Calculated properties

Formula  Space group  Case  Method  Remark  Substitution energy [eV]
MgMo3S4  P-1  Se substituting for S (site 3 of 4), 1 in 16  r2SCAN  -  0.40
BaAg2GeSe4  I222  substitutional Ga on the Ge site (GaGe), 1 out of 4  rev-vdW-DF2  doubtful: it includes the strain energy of another functional's geometry  -0.71
In2Ga2Al3As7  Cm  substitutional Cd on the Al site (CdAl) (site 3 of 3), 1 out of 9  r2SCAN  -  1.47
Zr2InC  R-3m  Mg substituting for In, 1 in 7  MS1  doubtful: it includes the strain energy of another functional's geometry  0.91
ordered Zr0.75Ti0.25Se0.25Te1.75  P3m1  substitutional Bi on the Te site (BiTe) (site 6 of 7), 1 out of 21  PBEsol  doubtful: it includes the strain energy of another functional's geometry  1.42
BaSrBiSbO6  R3  substitutional La on the Ba site (LaBa), 1 out of 4  r2SCAN  -  -0.03
ordered Sr0.5Ca2.5Mg2  P4/mmm  substitutional Zr on the Ca site (ZrCa) (site 2 of 3), 1 out of 20  r2SCAN  -  1.48
CaF2-type PtAl2  -  substitutional Hg on the Al site (HgAl), 1 out of 16  AM05  doubtful: it includes the strain energy of another functional's geometry  1.09
Sc2IrAl  Fm-3m  substitutional Y on the Sc site (YSc), 1 out of 16  vdW-DF  doubtful: it includes the strain energy of another functional's geometry  0.44
CdI2-type HfTe2  -  substitutional Ag on the Hf site (AgHf), 1 out of 9  MACE-MPA-0 (machine-learned potential)  doubtful: it includes the strain energy of another functional's geometry  3.29
HfPdIn  P31m  substitutional Pb on the In site (PbIn), 1 out of 9  LDA  doubtful: it includes the strain energy of another functional's geometry  0.64
GaBiO4  Cmmm  Cl substituting for O (next to 1 Bi and 2 Ga), 1 in 16  PBEsol  doubtful: two programs disagree under PBEsol  1.11
ZnInSn  F-43m  substitutional Li on the Zn site (LiZn), 1 out of 8  PBEsol  -  -0.69
ordered Mg0.25Hg0.25Zn0.5Se  I-42m  substitutional I on the Se site (ISe), 1 out of 16  r2SCAN  -  1.37
ordered Ba0.25Ca0.75Al2  Cm  substitutional Zn on the Al site (ZnAl) (site 2 of 4), 1 out of 24  r2SCAN  -  0.18
Si2CN4  Aea2  substitutional Sn on the C site (SnC), 1 out of 4  PBEsol  -  3.78
MgCN2  R-3m  substitutional Na on the Mg site (NaMg), 1 out of 16  MACE-MPA-0 (machine-learned potential)  -  1.71
cation-ordered rock-salt Li3NbO4  -  substitutional Al on the Nb site (AlNb), 1 out of 4  r²SCAN+D3(BJ)  -  4.98
La2Cu4ZnSi3  C222  As substituting for Si (4-fold site), 1 in 9  HSE06  -  -0.63
Mg2ScNbO6  R3  substitutional Hf on the Nb site (HfNb), 1 out of 4  r2SCAN  doubtful  0.85
TiMoS2Se2  P3m1  substitutional P on the S site (PS) (next to 3 Ti), 1 out of 8  HSE06+D3(BJ)  doubtful: it includes the strain energy of another functional's geometry  2.62
ilmenite-type LiNbO3  R-3  substitutional Re on the Nb site (ReNb), 1 out of 8  r2SCAN  doubtful: the run may have ended in a false, metastable or unconverged electronic or spin state  5.47
NaInGe2O6  C2/c  N substituting for O (2-fold site), 1 in 24  HSE06  -  4.79
Ti2TaMoAl8  Pmm2  Hg substituting for Al (site 3 of 8), 1 in 16  HSE06  doubtful: it includes the strain energy of another functional's geometry  1.39